First-principles data

| Crystal | Space group | System | Functional | Work function [eV] |
|---|---|---|---|---|
| V2Ti(10-10) | P63/mmc | 13.0 Å film | DFT (r2SCAN) | 4.03 |
| CoIrSrSi2(1 0 0) | I-4m2 | 8.0 Å film | OFR2 | 3.85 |